Calculated properties

| formula | space group | system | method | electron effective mass [m_e] |
|---|---|---|---|---|
| CdZnS₂ | No. 156 | +1% (0001) biaxial strain, out-of-plane dimension fixed | mBJ | 0.27 |
| TaNb₃N₄ | No. 25 | - | SCAN | 0.49 |
| GeSi2O6 | C2 | -1.5% uniaxial strain along [001] | PBEsol | 0.53 |
| HfZr₂SnS₈ | No. 82 | 1 GPa | PBEsol | 0.50 |